Simulation summary

* rock-salt SmS (Fm-3m), 4f electrons in the valence: r²SCAN+U site-resolved spin magnetic moment of Sm 5.87 Bohr magnetons